Compound	Symmetry	Theory	Remark	Mixing energy relative to YSc3N4 and YAl3N4 in the I4/mmm structure [meV atom⁻¹]
YSc2AlN4	I-4m2	revPBE	doubtful: it includes the strain energy of another functional's geometry	69.39